Simulation summary

Within MACE-MPA-0 (machine-learned potential), Ni4Ag3In3 in P2/m is found to have a lowest ω_opt(Γ) (< 0 if imaginary) of 47.32 1/cm.